DFT results

When Mo vacancy in MoSi2 (space group I4/mmm) is calculated with r2SCAN (remark: not checked against measurements; a lower path may exist; uses lower magnetic states in which it wasn't relaxed), the ΔVm (c axis) is 7.0 Å³ and the absolute value of the imaginary vibrational frequency at the transition state for the jump along the c axis is 5.2 THz.